Computed values

When an O atom (bonded to 1 Ga and 2 Zn; 2.73 Å from the defect) at interstitial H (charge -1; as H on metal; nearest metals Ga at 1.6 Å, In at 2.3 Å, Zn at 2.7 Å, Ga at 3.0 Å and Ga at 3.0 Å) in InGaZnO4 (amorphous, low density, 4.75 g/cm³) is calculated with HSE06 on r2SCAN geometries (remark: such values missed their lab check; a learned potential made the glass; usually not the lowest form at this charge; includes a lasting rearrangement of the glass), the C_Q(¹⁷O) is 4.22 MHz.